First-principles data

r2SCAN+D3(BJ) predicts that rhombohedral RaGa2Br6 in R3 (remark: doubtful) has an orientationally averaged effective hole mass (harmonic average) of 2.350 m_e. r2SCAN predicts that the (100) surface of tetragonal YVGe in P4/nmm (5.8 Å film) (remark: doubtful) has a mean nearest-neighbor separation of 2.698 angstrom, a separation of the film's two opposite outermost atomic planes of 4.030 angstrom and a min. internuclear distance of 2.586 angstrom. r2SCAN+D3(BJ) gives VNbO4 in Pmma a V/N of 18 Å3/atom. HSE06 gives substitutional Co on the Pd site (Co_Pd) (next to 3 Ag, 6 Pd and 5 Sc) in rhombohedral Sc3Pd4Ag in R-3m (1 in 16) a D(E) averaged from about 0.4 eV below to about 0.4 eV above E_F of 0.484 states/eV per atom. rVV10 predicts that substitutional Ga on the Ge site (Ga_Ge) in monoclinic PdGeSe3 in C2/m (1 in 6) has an energy of substitution of -0.2 eV. PBEsol predicts that substitutional Ag on the Pt site (Ag_Pt) in tetragonal Ti2RhPtCu2Al2 in P-4m2 (1 in 4) has an energy of substitution of 2.1 eV. mBEEF gives a neutral vacant Se site (Va_Se) (site 2 of 9) in triclinic Hf4TaSSe9 in P1 (30-atom cell, from the pure elements) (remark: doubtful: it includes the strain energy of another functional's geometry) a formation enthalpy of 2.8 eV. PBEsol gives monoclinic Rb2SrZn2Se2S2 in Cm an orientationally averaged effective hole mass (harmonic average) of 0.843 m_e and an E_mix (ref. Rb2SrZn2S4 and Rb2SrZn2Se4, both C2/m) of 4.408 meV/atom. mBJ predicts that substitutional Ge on the As site (Ge_As) in orthorhombic MgSnPAs in I2_12_12_1 (1 in 8) (remark: doubtful) has a calculated widest DOS gap near the Fermi level E_F of 0.614 eV. GW (G₀W₀@HSE06) predicts that monoclinic NaZnCdInS4 in Cm has a calculated energy band gap of 2.9 eV. LDA predicts that a neutral Ga vacancy (site 2 of 2) in In4Ga2As5Sb in P1 (24-atom cell, from the pure elements) (remark: doubtful) has a formation enthalpy of 2.3 eV. PET-MAD-S 1.6 (machine-learned potential) gives the (001) surface of monoclinic Ca2NbN3 in C2/c (5.3 Å film) a surface energy γ of 1.4 J/m^2. r2SCAN gives neutral C at an interstitial site (C_i) in tetragonal PtCu6 in I4/mmm (35-atom cell, Pt-rich) a formation enthalpy of 2.0 eV. TASK predicts that the (101) surface of tetragonal KTlSe2 in I4/mcm (13.2 Å film) has an electron affinity χ of 3.2 eV. MS-B86bl predicts that tetragonal ordered Ge0.2Si0.8 in I4_1/amd has a calculated min. direct gap of 0.774 eV. r2SCAN gives substitutional Si on the P site (Si_P) in lacroixite (NaAlPO4F) (1 in 4) an energy of substitution of 1.5 eV.